Simulation summary

HSE06 run on A-type lanthana, O–Hf defect pair (O_i–Hf_La), charge 0, spin 1/2, about Cs symmetry, nucleus: La with 7 O at 2.37 to 2.71 Å, 2.56 Å from the atom with the most spin, mean of 2 alike (remark: this charge is never the stable one) finished: Voronoi atomic spin population ρ = -0.002 electrons, d-orbital spin population in the atom's PAW sphere = -0.001 electrons
LAK ΔSCF on r²SCAN geometries run on a-InGaZnO4 (low density, 4.75 g/cc), Zn atom (neighbours O at 1.94, 1.94 and 2.03 Å; H at 1.62 Å; nearest metal Ga at 2.84 Å; 1.62 Å from the defect) at an O vacancy holding one H (charge -1; as H on metal; the missing O was bonded to 3 In; nearest metals In at 1.7 Å, In at 1.7 Å, In at 2.2 Å, Zn at 3.1 Å and Zn at 3.3 Å) (remark: not checked against measurements; a learned potential made the glass; it may ionize in a larger cell; metals trap two of the electrons, and in HSE06 such forms are almost never as stable as charge +1; without the cell's charged background, about 0.2 eV higher per unit of positive charge) finished: ΔBE(Zn 2p) relative to the Zn mean in the defect-free film = -0.02 eV
rev-vdW-DF2//r²SCAN+rVV10 run on initially clean Co(0001) after adsorption of 1.6 Cl atoms per nm², reaction 1/2 Cl2(g) → Cl(surface), 0.63 nm² cell (remark: r2SCAN+rVV10 missed its lab check) finished: average reaction energy from zero to this coverage = -2.36 eV
HSE06 on r²SCAN geometries run on amorphous 3:2:1 indium-gallium-zinc oxide, In atom (bonded to 6 O; 2.31 Å from the defect) at an O vacancy (charge +2; the missing O was bonded to 3 In and 1 Zn; nearest metals In at 2.3 Å, In at 2.3 Å, Zn at 2.5 Å, In at 2.5 Å and Ga at 3.4 Å) (remark: such values missed their lab check, which had only other elements; a learned potential made the glass; includes a lasting rearrangement of the glass) finished: ¹¹⁵In C_Q = -236 MHz
PBEsol run on cubic Y2O3 in Ia-3, Ti migration by the interstitial mechanism, path: the lowest for long-range travel, charge +2 (remark: the supercell may bias an open shell's anisotropy; not checked against measurements) finished: lowest principal component of the activation elastic dipole tensor, transition state minus the orientation average of the ground state (positive if the crystal expands) = -4.8 eV, middle eigenvalue of ΔP = P_saddle − ⟨P_ground state⟩, with ⟨ ⟩ the average over orientations (positive for lattice expansion) = 5.5 eV, largest principal value of the saddle-point elastic dipole tensor relative to the orientationally averaged ground-state dipole tensor (positive for lattice expansion) = 10.3 eV
DD-PBE0 on HSE06 geometries run on 4H-silicon carbide, complex formed by Si-site vanadium and Si-site Mg, 4H polytype, charge -2, spin 1/2, on the quasi-cubic site of Si and the quasi-cubic site of Si, about C1 symmetry, nucleus: Mg with 4 C at 2.08 to 2.11 Å, part of the defect, 3.04 Å from the atom with the most spin finished: CQ(²⁵Mg) = 4.44 MHz, Voronoi atomic spin population ρ = -0.004 electrons
HSE06-D3(BJ) run on hydroxylated (101) face of α-cristobalite SiO2 with 4.9 OH nm⁻² present as single silanols, band of the O-O stretch of OH bonded to Hf and O (one mode per cell) at the reacting site after the step O-HfCl3* + H2O2 → O-HfCl2(OOH)* + HCl (earlier: HfCl4 binds at O-H and loses Cl as HCl), 1.6 nm² cell (remark: not checked against measurements; the product may have lower forms) finished: per-cell infrared absorption intensity for light polarized normal to the surface = 10 km/mol
r2SCAN run on amorphous 1:3:2 indium-gallium-zinc oxide, Ga atom (bonded to 4 O; 3.25 Å from the defect) (the 2nd highest in shift of 3 such) at interstitial H (charge -1; as a hydroxyl; nearest metals Ga at 2.4 Å, Zn at 2.4 Å, In at 2.7 Å, Ga at 3.0 Å and Ga at 3.0 Å) (remark: not checked against measurements; a learned potential made the glass; metals trap two of the electrons, and in HSE06 such forms are almost never as stable as charge +1; without the cell's charged background, about 0.2 eV higher per unit of positive charge; with the core hole its sign may differ) finished: initial-state Ga 1s core-level binding energy shift relative to the Ga average in the defect-free film = -0.05 eV, Ga 1s binding energy shift in the initial-state approximation, relative to the same atom without the defect = -0.02 eV
r²SCAN+rVV10 run on unsupported 6-cation-layer HfO2 (001) slab cleaved from the tetragonal P42/nmc phase, indexed on a 3.6 × 3.6 × 5.2 Å cell, with 2 H2O taken up on each face per 25 Å² cell (remark: not checked against measurements; the film left that phase as it relaxed, and what it became depends on the search) finished: mean d(M–H2O) for surface H2O bonded to 1 cation = 2.33 angstrom, avg. H2O Bader charge (at the surface, bound to 1 cation) = 0.02 e
DD-PBE0 on HSE06 geometries run on monoclinic ZrO2 in P21/c, N on O's site next to Sc on Zr's site, charge -1, spin 1/2, on the O site with 4 Zr at a mean 2.21 Å, about C1 symmetry, nucleus: Sc with 6 O at 2.03 to 2.26 Å and 1 N at 2.56 Å, part of the defect, 2.56 Å from the atom with the most spin (remark: this charge is never the stable one) finished: Voronoi atomic spin population ρ = 0.022 electrons
r²SCAN+rVV10//rev-vdW-DF2 run on surface reaction Mo(NH2)Br4(ads) + H(ads) → Mo(NH2)Br3(ads) + HBr(ads) on Mo/N-terminated β-Mo2N(001) (remark: the same calculation in rev-vdW-DF2 missed its lab check; may include the slab's own magnetism; the path's real top is probably higher; only an estimate, as no saddle converged) finished: activation energy Ea (reference: reactants adsorbed separately) = 2.64 eV
r²SCAN-D4/SMD//B3LYP-D4 run on Sn-O bond breaking by HCl(aq) in SnO2 modeled as a Sn(OH)F2-OSn(OH)3 cluster, 3 further explicit waters, etchant at 1 mol/L, its parts already together, a path on which the metal first binds the new group (remark: this method missed its lab check; the change with temperature is unreliable; the metal has fewer neighbors than in many solids, so may react far more easily than its film; the metal may hold too few waters; ωB97M-V's barriers on metals are below measured ones; forms with a further bridge, which can be much lower, were left out) finished: log10 k (Eyring, per bond, k in s⁻¹, 80 °C, 1 M preassociated etchant) = 4.1
r2SCAN run on amorphous In-Zn oxide (In:Zn = 2:1), O atom (bonded to 3 In and 1 Zn; 2.80 Å from the defect) at interstitial H (charge +1; as a hydroxyl; nearest metals Zn at 2.5 Å, In at 2.6 Å, In at 2.6 Å, Zn at 2.7 Å and In at 2.8 Å) (remark: such values missed their lab check; a learned potential made the glass) finished: ¹⁷O quadrupolar coupling constant C_Q = -1.13 MHz, EFG asymmetry parameter η = 0.56
r²SCAN with HSE06 band edges run on Ga3AlP4 in P-43m, Cu on Al's site, an ordered alloy, in the growth that favours it most, with chemical potentials relative to the elements of -0.08 eV for Cu and -1.28 eV for Al (remark: the defect may not keep this charge in a larger cell; not checked against measurements) finished: defect formation energy at the valence band maximum (q = +2) = 2.35 eV
r²SCAN+rVV10//rev-vdW-DF2 run on MeCpH adsorbed on Si-terminated HfSi(210) (axes b < c < a), MeCpH: 1-methylcyclopentadiene (remark: the same calculation in rev-vdW-DF2 missed its lab check) finished: E_ads (negative if bound) = -1.33 eV, formation energy relative to CH4(g) and H2(g) = 5.98 eV
r²SCAN ΔSCF on r²SCAN+rVV10 geometries run on pristine (0001) facet of α-phase Al2O3, Cl atom (in Cl5W; bonded to W, and to Al of the surface; Cl-W 2.53 Å, Cl-surface Al 2.29 Å) of reacted WCl6 (split into Cl5OW (with O from the slab, on Al) and Cl (on Al)), coverage 0.73 per nm² (remark: its lab check passed, but had no case like this; other products may be lower) finished: EB(Cl 2p3/2) (adsorbate-free surface E_vac = 0, calibrated to one experimental line) = 204.81 eV
LAK on r²SCAN geometries run on amorphous Ga2O3, Ga atom (neighbours O at 1.90, 1.94, 1.96, 1.96 and 1.98 Å; nearest metal Ga at 2.88 Å; 2.7 Å from the defect) at an O vacancy (charge +2; the missing O was bonded to 4 Ga; nearest metals Ga at 2.0 Å, Ga at 2.1 Å, Ga at 2.5 Å, Ga at 2.7 Å and Ga at 3.1 Å) (remark: such values missed their lab check; a learned potential made the glass) finished: NQCC C_Q for Ga-71 = 18.1 MHz, EFG asymmetry parameter η = 0.03
r²SCAN molecular dynamics run on β-Si3N4(0001) with 6.0 F per nm² alongside 6.0 NH per nm², recoil ejection of SiF from the surface, kick 50° from the outward normal at a random open azimuth to the group SiF as a whole, which has 3 Si-N bonds to the surface and whose Si lies 1.28 Å below the highest atom, 1.50 nm² cell at 0 K, one trajectory after a recoil of 27.73 eV finished: net spin moment inside the atomic spheres of the SiF at 7.63 fs = 0.00 μ_B, net spin moment inside the atomic spheres of the SiF at 16.32 fs = 0.29 μ_B, net spin moment inside the atomic spheres of the SiF at 26.3 fs = 0.34 μ_B, net spin moment inside the atomic spheres of the SiF at 38.73 fs = 0.26 μ_B, net spin moment inside the atomic spheres of the SiF at 53.32 fs = 0.01 μ_B, net spin moment inside the atomic spheres of the SiF at 70.2 fs = 0.03 μ_B
RPBE//rev-vdW-DF2 run on reaction Al(hfac)I2* → AlI2* + hfac* on Al/Cu-terminated θ-CuAl2(101), hfac: hexafluoroacetylacetonate (remark: DFT didn't follow the whole path; the reactant is unbound in this method, so this means little) finished: reaction barrier measured from the adsorbed reactant = 0.58 eV
HSE06 run on wurtzite ZnO in P63mc, In on Zn's site next to a vacancy of Zn, net spin 2 μB at charge +1 and 1 μB at charge 0 finished: mass-weighted atomic displacement between the relaxed +1 and 0 charge states = 2.56 amu^½ Å, largest atomic displacement between the +1 and 0 charge states = 0.16 angstrom
ωB97X-D3(BJ) run on ligand-exchange intermediate for WHCl5(g) + BH3(g) → WH2Cl4(g) + BH2Cl(g), singlet, with both the old and the new bonds finished: relative entropy at 298 K and 1 bar (vs. separated reactants) = -165.6 J/(mol K), W–B distance for the extra bond between the two reactants = 2.60 angstrom, MBO of the extra W–B bond between the two reactants = 0.27, Hirshfeld fragment charge (first reactant) = 0.12 e
r²SCAN+rVV10//rev-vdW-DF2 run on HF adsorbed on the Al/Ru termination of RuAl(110) (remark: the same calculation in rev-vdW-DF2 missed its lab check on binding energies; the slab's lower magnetic state isn't used) finished: ΔG_ads (harmonic approximation, 200 °C, 10 Pa) = 0.59 eV, ΔG_ads (harmonic approximation, 300 °C, 10 Pa) = 0.78 eV, ΔG_ads (harmonic approximation, 400 °C, 10 Pa) = 0.96 eV
HSE06 run on rutile (titania), Ti-site Ni (Ni_Ti), net spin 2 μB at charge +2 and 1 μB at charge +1 (remark: the same atoms are lower as another defect; the spin is unsure; one charge is never the lowest (negative U); depends on the cell's size; the host also self-traps holes; such energies were too low in their lab check) finished: optical ionization energy (vertical) for hole detrapping from charge +2 = 1.47 eV
r²SCAN+rVV10 run on amorphous ZrF4 model, reaction Zr* + F* + Ga(NMe2)3(g) → Zr(NMe2)* + GaF(NMe2)2(g) at a top Zr atom (originally bonded to 6 F), 1.39 nm² cell (remark: not checked against measurements; one site of one small amorphous model) finished: reaction energy of the ligand uptake step = 0.01 eV